According to r2SCAN+SOC, Bi₄I₂Ru (I4/m, no. 87) (remark: The undoped crystal's own electrons and holes change the coefficient by 10 μV/K or more up to 10¹⁹ per cm³ at 600 K and up to 10²⁰ at 900 K, and the second set's often at heavier doping and lower temperature too. Those values, of which some even have their sign reversed, hang on the gap, and on giving electrons and holes the same relaxation time. r2SCAN usually makes a gap too narrow. HSE06 gives these bands a gap of 0.83 eV) has an intrinsic thermopower at 300 K of -586 μV/K.

According to r2SCAN+SOC, Bi₂Ge₃Te₆ (R3̄m, no. 166) (remark: The undoped crystal's own electrons and holes change the coefficient by 10 μV/K or more up to 10¹⁸ per cm³ at 300 K, up to 10²⁰ at 600 K and up to 10²⁰ at 900 K, and the second set's often at heavier doping and lower temperature too. Those values hang on the gap, and on giving electrons and holes the same relaxation time. r2SCAN usually makes a gap too narrow. HSE06 gives these bands a gap of 0.19 eV) has an intrinsic thermopower at 600 K of 145 μV/K and an intrinsic thermopower at 900 K of 107 μV/K.

At the r2SCAN+SOC level, monoclinic AsSi (remark: The undoped crystal's own electrons and holes change the coefficient by 10 μV/K or more up to 10¹⁸ per cm³ at 900 K, and the second set's often at heavier doping and lower temperature too. Those values hang on the gap, and on giving electrons and holes the same relaxation time. r2SCAN usually makes a gap too narrow. HSE06 gives these bands a gap of 1.52 eV) shows a Seebeck coefficient along the most conductive principal axis at 600 K without doping of 225 μV/K.

According to r2SCAN+SOC, Bi₆GeSe₁₀ (R3̄m, no. 166) (remark: The undoped crystal's own electrons and holes change the coefficient by 10 μV/K or more up to 10¹⁸ per cm³ at 300 K, up to 10¹⁹ at 600 K and up to 10²⁰ at 900 K, and the second set's often at heavier doping and lower temperature too. Those values, of which some even have their sign reversed, hang on the gap, and on giving electrons and holes the same relaxation time. r2SCAN usually makes a gap too narrow. HSE06 gives these bands a gap of 0.18 eV) has an intrinsic thermopower at 600 K of -67 μV/K.

At the HSE06+SOC level, As₂Ba₂Mg (Cmc2₁, no. 36) shows a thermopower S (undoped, a direction, 600 K) of -424 μV/K, an intrinsic Seebeck coefficient along the b axis at 600 K of -114 μV/K and a thermopower S (undoped, c direction, 600 K) of -443 μV/K.

At the r2SCAN+SOC level, Bi₂ITe (R3̄m, no. 166) (remark: The undoped crystal's own electrons and holes change the coefficient by 10 μV/K or more up to 10²⁰ per cm³ at 300 K, up to 10²⁰ at 600 K and up to 10²¹ at 900 K, and the second set's often at heavier doping and lower temperature too. Those values, of which some even have their sign reversed, hang on the overlap, and on giving electrons and holes the same relaxation time. r2SCAN can close a real gap. HSE06 gives these bands no gap) shows an intrinsic thermopower at 300 K of -8 μV/K and an intrinsic thermopower at 900 K of -4 μV/K.

At the HSE06+SOC level, FePtSb₂Ti₂ (I4̄2d, no. 122) shows an intrinsic thermopower at 900 K of 247 μV/K.

According to HSE06+SOC, BaZrN2 (P4/nmm) has a thermopower S (undoped, a direction, 900 K) of -467 μV/K and a thermopower S (undoped, c direction, 900 K) of 1271 μV/K.

According to r2SCAN+SOC, low-temperature covellite (CuS) (remark: The undoped crystal's own electrons and holes change the coefficient by 10 μV/K or more up to 10²¹ per cm³ at 300 K, up to 10²¹ at 600 K and up to 10²¹ at 900 K, and the second set's often at heavier doping and lower temperature too. Those values hang on the overlap, and on giving electrons and holes the same relaxation time. r2SCAN can close a real gap. HSE06 gives these bands no gap) has a thermopower S (undoped, c direction, 300 K) of 8 μV/K.

At the r2SCAN+SOC level, ordered SnTe₀.₂S₀.₈ (C2/m, no. 12) (remark: The undoped crystal's own electrons and holes change the coefficient by 10 μV/K or more up to 10¹⁹ per cm³ at 300 K, up to 10¹⁹ at 600 K and up to 10²⁰ at 900 K, and the second set's often at heavier doping and lower temperature too. Those values hang on the gap, and on giving electrons and holes the same relaxation time. r2SCAN can close a real gap. HSE06 gives these bands no gap) shows a Seebeck coefficient along the most conductive principal axis at 600 K without doping of -5 μV/K and a Seebeck coefficient along the most conductive principal axis at 900 K without doping of 10 μV/K.

At the r2SCAN+SOC level, Ba₂BiCa₂OP (I4mm, no. 107) (remark: The undoped crystal's own electrons and holes change the coefficient by 10 μV/K or more up to 10¹⁸ per cm³ at 300 K, up to 10¹⁹ at 600 K and up to 10¹⁹ at 900 K, and the second set's often at heavier doping and lower temperature too. Those values hang on the gap, and on giving electrons and holes the same relaxation time. r2SCAN usually makes a gap too narrow. HSE06 gives these bands a gap of 0.37 eV) shows a thermopower S (undoped, a direction, 300 K) of -9 μV/K.

At the HSE06+SOC level, CuPtRhS₄ (Imma, no. 74) shows a thermopower S (undoped, a direction, 900 K) of -507 μV/K, an intrinsic Seebeck coefficient along the b axis at 900 K of -588 μV/K and a thermopower S (undoped, c direction, 900 K) of -561 μV/K.